NbTi3O8 (space group P63mc) / rev-vdW-DF2 (remark: doubtful: it includes the strain energy of another functional's geometry) / ΔE relative to C2/m: 86.48 meV atom⁻¹
TiAl₃ (space group Pmm2) / EAM (force field) / ΔE relative to C2/m: -38.71 meV atom⁻¹
ordered PbS₀.₅Se₀.₅ (space group P4/mmm) / PBEsol / ΔE relative to C2/m: 6.48 meV atom⁻¹
NbO2 (space group I41/a) / MACE-MPA-0 (machine-learned potential) / ΔE relative to C2/m: -36.20 meV atom⁻¹